KLiPO₃F·H₂O in #14, p-type transport / HSE06 with spin–orbit coupling (remark: The holes are so heavy that they may hop rather than move in bands, which the calculation assumes) / S at carrier concentration 1e+18 cm⁻³ and T = 300 K: 772 μV/K / S at carrier concentration 1e+19 cm⁻³ and T = 300 K: 574 μV/K / S at carrier concentration 1e+20 cm⁻³ and T = 300 K: 374 μV/K / S at carrier concentration 1e+21 cm⁻³ and T = 300 K: 169 μV/K
Sr₂Zn₂O₂TeSe in #156, n-type carriers / HSE06 with spin–orbit coupling / S at carrier concentration 1e+18 cm⁻³ and T = 300 K: -319 μV/K / S at carrier concentration 1e+19 cm⁻³ and T = 300 K: -142 μV/K / S at carrier concentration 1e+20 cm⁻³ and T = 300 K: -42 μV/K
CsAg3Se2 in C2/m, electrons / HSE06 with spin–orbit coupling / S at carrier concentration 1e+18 cm⁻³ and T = 300 K: -300 μV/K / S at carrier concentration 1e+19 cm⁻³ and T = 300 K: -129 μV/K / S at carrier concentration 1e+20 cm⁻³ and T = 300 K: -36 μV/K
PbCN₂ in #62, p-type transport / r²SCAN with spin–orbit coupling / S at carrier concentration 1e+18 cm⁻³ and T = 300 K: 678 μV/K / S at carrier concentration 1e+19 cm⁻³ and T = 300 K: 480 μV/K / S at carrier concentration 1e+20 cm⁻³ and T = 300 K: 283 μV/K / S at carrier concentration 1e+21 cm⁻³ and T = 300 K: 102 μV/K